Simulation summary

compound & space group & functional & energy of mixing from SrLiTeF and SrAgTeF in the P4/nmm structure [meV/atom] \\
\hline
tetragonal AgLi$_{3}$Sr$_{4}$Te$_{4}$F$_{4}$ & I-42m & DFT-r2SCAN & -3.748 \\